First-principles data

Zr3Au in P4/mmm, (110) surface, 4.5 Å film; MS-B86bl; DOS near EF (about ±0.2 eV): 1.373 states/eV per atom